Calculated properties

- CaCl4I2RbV (C2, no. 5): PBEsol net magnetic moment μ 0.22 μ_B/atom
- FeMnNi3 (Imm2): PBEsol net magnetic moment μ 1.36 μ_B/atom